Computed values

orthorhombic CdTa<sub>3</sub>N (#63) / r2SCAN meta-GGA / heat of formation: -0.41 eV per atom
orthorhombic Zn<sub>4</sub>RhIrMg<sub>2</sub> (#38) / vdW-DF-cx (remark: doubtful: it includes the strain energy of another functional's geometry) / heat of formation: -0.21 eV per atom